## a-In–Ga–Zn–O with cation ratio In:Ga:Zn = 2:1:1, In atom (bonded to 6 O; 3.96 Å from the defect) at interstitial H (charge -1; as H on metal; nearest metals In at 1.9 Å, In at 2.0 Å, Ga at 3.2 Å, Ga at 3.3 Å and In at 3.3 Å)
r2SCAN results
remark: such values missed their lab check, which had only other elements; a learned potential made the glass; usually not the lowest form at this charge
C_Q(¹¹⁵In): -191 MHz
asymmetry parameter of the nuclear quadrupole interaction: 0.59

## a-InGaZnO₄ (cooling rate 3 K/ps), In atom (bonded to 5 O at 2.03 to 2.27 Å), defect-free, quenched sample 5
r2SCAN results
remark: such values missed their lab check, which had only other elements; a learned potential made the glass
C_Q(¹¹⁵In): 155 MHz
asymmetry parameter of the nuclear quadrupole interaction: 0.27

## a-In–Ga–Zn–O with cation ratio In:Ga:Zn = 4:2:3, In atom (with a share of the trapped electrons; neighbours O at 2.09, 2.27 and 2.37 Å; nearest metal Zn at 2.74 Å; 2.63 Å from the defect) at interstitial H (charge -1; as a hydroxyl; nearest metals Zn at 2.5 Å, Zn at 2.5 Å, In at 2.6 Å, In at 2.9 Å and In at 3.0 Å)
r2SCAN results
remark: such values missed their lab check, which had only other elements; a learned potential made the glass; it may ionize in a larger cell; metals trap two of the electrons, and in HSE06 such forms are almost never as stable as charge +1
C_Q(¹¹⁵In): -418 MHz
asymmetry parameter of the nuclear quadrupole interaction: 0.38

## amorphous In-Zn oxide (In:Zn = 2:1), In atom (bonded to 6 O at 2.09 to 2.52 Å), defect-free, quenched sample 1
LAK on r2SCAN geometries results
remark: such values missed their lab check, which had only other elements; a learned potential made the glass
C_Q(¹¹⁵In): 260 MHz

## indium zinc oxide (amorphous, 1 In per 1 Zn), In atom (bonded to 6 O; 3.51 Å from the defect) at interstitial H (charge -1; as a hydroxyl; nearest metals Zn at 2.0 Å, In at 2.4 Å, In at 2.7 Å, In at 2.7 Å and In at 3.0 Å)
r2SCAN results
remark: such values missed their lab check, which had only other elements; a learned potential made the glass; metals trap two of the electrons, and in HSE06 such forms are almost never as stable as charge +1
C_Q(¹¹⁵In): 187 MHz
asymmetry parameter of the nuclear quadrupole interaction: 0.68

## a-In–Ga–Zn–O with cation ratio In:Ga:Zn = 1:2:1, In atom (bonded to 6 O; 3.85 Å from the defect) at an O vacancy (charge 0; the missing O was bonded to 1 In, 2 Ga and 1 Zn; nearest metals In at 1.4 Å, Ga at 1.8 Å, Zn at 2.5 Å, Ga at 2.5 Å and Ga at 3.5 Å)
r2SCAN results
remark: such values missed their lab check, which had only other elements; a learned potential made the glass
C_Q(¹¹⁵In): 79 MHz
asymmetry parameter of the nuclear quadrupole interaction: 0.43

## amorphous In-Ga-Zn oxide (In:Ga:Zn = 10:1:1), In atom (bonded to 5 O at 2.07 to 2.17 Å) (the lower in coupling of 2 such), defect-free, quenched sample 2
r2SCAN results
remark: such values missed their lab check, which had only other elements; a learned potential made the glass
C_Q(¹¹⁵In): 192 MHz
asymmetry parameter of the nuclear quadrupole interaction: 0.71

## indium gallium oxide (amorphous, 1 In per 1 Ga), In atom (bonded to 6 O; 3.39 Å from the defect) at interstitial H (charge +1; as a hydroxyl; nearest metals In at 2.7 Å, In at 2.7 Å, In at 2.7 Å, Ga at 3.0 Å and In at 3.3 Å)
LAK on r2SCAN geometries results
remark: such values missed their lab check, which had only other elements; a learned potential made the glass
C_Q(¹¹⁵In): 210 MHz

## amorphous In-Ga oxide (In:Ga = 1:5), In atom (bonded to 5 O; 2.63 Å from the defect) at interstitial H (charge -1; as a hydroxyl; nearest metals Ga at 2.4 Å, Ga at 2.4 Å, In at 2.5 Å, In at 2.6 Å and Ga at 3.0 Å)
r2SCAN results
remark: such values missed their lab check, which had only other elements; a learned potential made the glass; metals trap two of the electrons, and in HSE06 such forms are almost never as stable as charge +1; the sign means little, as η is near 1
C_Q(¹¹⁵In): -278 MHz
asymmetry parameter of the nuclear quadrupole interaction: 0.99

## a-In–Ga–Zn–O with cation ratio In:Ga:Zn = 1:3:2, In atom (with a share of the trapped electrons; neighbours O at 2.05, 2.23, 2.37 and 2.63 Å; nearest metal In at 2.90 Å; 1.44 Å from the defect) at an O vacancy holding one H (charge -1; as H on metal; the missing O was bonded to 2 In and 1 Ga; nearest metals In at 1.4 Å, In at 1.8 Å, Ga at 2.3 Å, Zn at 3.4 Å and Zn at 3.4 Å)
LAK on r2SCAN geometries results
remark: such values missed their lab check, which had only other elements; a learned potential made the glass; metals trap two of the electrons, and in HSE06 such forms are almost never as stable as charge +1
C_Q(¹¹⁵In): -435 MHz
asymmetry parameter of the nuclear quadrupole interaction: 0.36

## a-In–Ga–Zn–O with cation ratio In:Ga:Zn = 2:2:1, In atom (bonded to 6 O; 2.60 Å from the defect) at interstitial H (charge -1; as a hydroxyl; nearest metals Ga at 2.3 Å, In at 2.6 Å, In at 2.7 Å, Ga at 2.7 Å and In at 2.9 Å)
r2SCAN results
remark: such values missed their lab check, which had only other elements; a learned potential made the glass; the structure isn't a minimum in HSE06; metals trap two of the electrons, and in HSE06 such forms are almost never as stable as charge +1; the sign means little, as η is near 1
C_Q(¹¹⁵In): -184 MHz
asymmetry parameter of the nuclear quadrupole interaction: 0.91

## a-In–Ga–Zn–O with cation ratio In:Ga:Zn = 5:1:6, In atom (with a share of the trapped electrons; neighbours O at 2.10, 2.16 and 2.23 Å; nearest metal Zn at 2.56 Å; 3.57 Å from the defect) at interstitial H (charge -1; as a hydroxyl; nearest metals In at 2.2 Å, Zn at 2.4 Å, Zn at 2.5 Å, In at 2.5 Å and In at 2.9 Å)
LAK on r2SCAN geometries results
remark: such values missed their lab check, which had only other elements; a learned potential made the glass; metals trap two of the electrons, and in HSE06 such forms are almost never as stable as charge +1; includes a lasting rearrangement of the glass
C_Q(¹¹⁵In): -416 MHz
asymmetry parameter of the nuclear quadrupole interaction: 0.48

## indium gallium oxide (amorphous, 1 In per 2 Ga), In atom (bonded to 6 O; 3.97 Å from the defect) at an O vacancy holding one H (charge +1; as H on metal; the missing O was bonded to 1 In and 3 Ga; nearest metals Ga at 2.1 Å, Ga at 2.1 Å, In at 2.2 Å, Ga at 2.4 Å and Ga at 3.2 Å)
r2SCAN results
remark: such values missed their lab check, which had only other elements; a learned potential made the glass
C_Q(¹¹⁵In): 197 MHz
asymmetry parameter of the nuclear quadrupole interaction: 0.52

## amorphous In2O3, In atom (bonded to 5 O; to 6 O without the defect; 2.36 Å from the defect) at an O vacancy (charge +2; the missing O was bonded to 3 In; nearest metals In at 2.2 Å, In at 2.4 Å, In at 2.6 Å, In at 3.2 Å and In at 3.6 Å)
r2SCAN results
remark: such values missed their lab check, which had only other elements; a learned potential made the glass
C_Q(¹¹⁵In): -236 MHz
asymmetry parameter of the nuclear quadrupole interaction: 0.83

## a-In–Ga–Zn–O with cation ratio In:Ga:Zn = 2:1:3, In atom (bonded to 6 O; 3.88 Å from the defect) at an O vacancy holding one H (charge +1; as H on metal; the missing O was bonded to 1 In, 1 Ga and 2 Zn; nearest metals Ga at 1.8 Å, Zn at 2.0 Å, Zn at 2.4 Å, In at 2.6 Å and Zn at 3.5 Å)
r2SCAN results
remark: such values missed their lab check, which had only other elements; a learned potential made the glass; the sign means little, as η is near 1
C_Q(¹¹⁵In): 226 MHz
asymmetry parameter of the nuclear quadrupole interaction: 0.92

## a-In–Ga–Zn–O with cation ratio In:Ga:Zn = 1:1:2, In atom (bonded to 5 O at 2.10 to 2.19 Å), defect-free, quenched sample 3
r2SCAN with semicore states results
remark: such values missed their lab check, which had only other elements; a learned potential made the glass
C_Q(¹¹⁵In): 207 MHz

## a-In–Ga–Zn–O with cation ratio In:Ga:Zn = 5:1:3, In atom (bonded to 5 O; 3.29 Å from the defect) at an O vacancy holding one H (charge +1; as H on metal; the missing O was bonded to 3 In and 1 Zn; nearest metals In at 1.9 Å, In at 2.5 Å, In at 2.5 Å, Zn at 2.6 Å and In at 3.3 Å)
HSE06 on r2SCAN geometries results
remark: such values missed their lab check, which had only other elements; a learned potential made the glass; includes a lasting rearrangement of the glass
C_Q(¹¹⁵In): -289 MHz

## a-In–Ga–Zn–O with cation ratio In:Ga:Zn = 4:1:1, In atom (bonded to 5 O; 2.59 Å from the defect) at interstitial H (charge +1; as a hydroxyl; nearest metals In at 2.6 Å, In at 2.6 Å, In at 2.7 Å, In at 3.2 Å and In at 3.5 Å)
LAK on r2SCAN geometries results
remark: such values missed their lab check, which had only other elements; a learned potential made the glass; the structure isn't a minimum in HSE06
C_Q(¹¹⁵In): 259 MHz

## a-In–Ga–Zn–O with cation ratio In:Ga:Zn = 3:2:1, In atom (bonded to 5 O; 2.62 Å from the defect) at an O vacancy (charge +2; the missing O was bonded to 2 In and 1 Ga; nearest metals In at 2.2 Å, Ga at 2.3 Å, In at 2.6 Å, In at 3.0 Å and Ga at 3.4 Å)
r2SCAN results
remark: such values missed their lab check, which had only other elements; a learned potential made the glass
C_Q(¹¹⁵In): -510 MHz
asymmetry parameter of the nuclear quadrupole interaction: 0.52

## a-In–Ga–Zn–O with cation ratio In:Ga:Zn = 3:1:2, In atom (bonded to 5 O; 3.82 Å from the defect) at an O vacancy holding one H (charge +1; as H on metal; the missing O was bonded to 3 In; nearest metals In at 2.0 Å, In at 2.0 Å, In at 2.2 Å, Ga at 3.5 Å and Zn at 3.7 Å)
r2SCAN results
remark: such values missed their lab check, which had only other elements; a learned potential made the glass
C_Q(¹¹⁵In): 258 MHz
asymmetry parameter of the nuclear quadrupole interaction: 0.71

## a-In–Ga–Zn–O with cation ratio In:Ga:Zn = 1:4:1, In atom (with a share of the trapped electrons; neighbours O at 2.11, 2.22, 2.22, 2.37 and 2.39 Å; nearest metal Ga at 2.77 Å; 1.86 Å from the defect) at an O vacancy holding one H (charge -1; as H on metal; the missing O was bonded to 1 In and 2 Ga; nearest metals Ga at 1.4 Å, In at 1.9 Å, Ga at 2.1 Å, In at 3.4 Å and Ga at 3.5 Å)
r2SCAN results
remark: such values missed their lab check, which had only other elements; a learned potential made the glass; metals trap two of the electrons, and in HSE06 such forms are almost never as stable as charge +1
C_Q(¹¹⁵In): -263 MHz
asymmetry parameter of the nuclear quadrupole interaction: 0.75

## a-In–Ga–Zn–O with cation ratio In:Ga:Zn = 3:1:1, In atom (bonded to 6 O; 2.89 Å from the defect) at interstitial H (charge +1; as a hydroxyl; nearest metals In at 2.4 Å, In at 2.8 Å, Zn at 2.8 Å, In at 2.8 Å and In at 2.9 Å)
r2SCAN results
remark: such values missed their lab check, which had only other elements; a learned potential made the glass
C_Q(¹¹⁵In): 164 MHz
asymmetry parameter of the nuclear quadrupole interaction: 0.70

## indium gallium oxide (amorphous, 3 In per 1 Ga), In atom (bonded to 5 O; 3.88 Å from the defect) at an O vacancy (charge +2; the missing O was bonded to 3 In; nearest metals In at 2.2 Å, In at 2.3 Å, In at 2.3 Å, In at 3.6 Å and In at 3.6 Å)
LAK on r2SCAN geometries results
remark: such values missed their lab check, which had only other elements; a learned potential made the glass
C_Q(¹¹⁵In): -308 MHz

## a-In–Ga–Zn–O with cation ratio In:Ga:Zn = 2:1:2, In atom (bonded to 5 O; 3.91 Å from the defect) at an O vacancy (charge 0; the missing O was bonded to 1 In, 1 Ga and 2 Zn; nearest metals Zn at 1.5 Å, Ga at 1.7 Å, In at 1.9 Å, Zn at 2.6 Å and Zn at 3.6 Å)
r2SCAN results
remark: such values missed their lab check, which had only other elements; a learned potential made the glass
C_Q(¹¹⁵In): -238 MHz
asymmetry parameter of the nuclear quadrupole interaction: 0.58

## indium zinc oxide (amorphous, 1 In per 3 Zn), In atom (bonded to 5 O; 3.23 Å from the defect) at an O vacancy (charge +2; the missing O was bonded to 2 In and 2 Zn; nearest metals In at 2.2 Å, Zn at 2.5 Å, Zn at 2.5 Å, In at 2.7 Å and In at 3.2 Å)
HSE06 on r2SCAN geometries results
remark: such values missed their lab check, which had only other elements; a learned potential made the glass
C_Q(¹¹⁵In): 112 MHz

## amorphous In-Zn oxide (In:Zn = 5:1), In atom (bonded to 6 O; 3.54 Å from the defect) at interstitial H (charge +1; as a hydroxyl; nearest metals In at 2.6 Å, In at 2.7 Å, In at 2.9 Å, In at 3.0 Å and In at 3.2 Å)
LAK on r2SCAN geometries results
remark: such values missed their lab check, which had only other elements; a learned potential made the glass
C_Q(¹¹⁵In): 225 MHz

## indium gallium oxide (amorphous, 2 In per 1 Ga), In atom (bonded to 5 O at 2.08 to 2.27 Å), defect-free, quenched sample 1
r2SCAN with semicore states results
remark: such values missed their lab check, which had only other elements; a learned potential made the glass
C_Q(¹¹⁵In): 216 MHz